DFT results

crystal	space group	theory	result
Ti8In	I4/mmm	HSE06	electronic DOS in a window of about ±0.2 eV centered on the Fermi energy 0.557 states/eV per atom
Ba2SrSc	F-43m	HISS+SOC	electronic DOS in a window of about ±0.2 eV centered on the Fermi energy 1.282 states/eV per atom; mean carrier speed at the Fermi energy 2.187 10⁵ m/s